1. Ti4AuC2S (P-6m2): LDA enthalpy of formation -1.08 eV atom⁻¹
2. Mg2Hg3S5 (R-3m): PET-OMat-S (machine-learned potential) (remark: without LO-TO splitting) ω_max(Γ) 317 1/cm